Computed values

Within DFT-LDA, Ni3Ge4 (space group C2/m, monoclinic) (remark: doubtful: it includes the strain energy of another functional's geometry) is found to have a ΔE_f of -0.23 eV/atom. Within WC, the (110) surface of FePd2Zn (space group P4/mmm) (7.8 Å film) (remark: doubtful: it includes the strain energy of another functional's geometry) is found to have a surface energy per unit area of 2.02 J/m2. Within DFT-LDA, the Si(Pt) defect in L12 PtCu3 (1 in 8) (remark: doubtful: it includes the strain energy of another functional's geometry) is found to have a substitution energy E_sub of -0.35 eV. Within r2SCAN meta-GGA, a (110)-oriented film of YPd2Sn (about 7 Å thick, with Ni for the outermost Pd) is found to have an average DOS within approximately ±0.2 eV of the Fermi level of 0.516 states/eV per atom.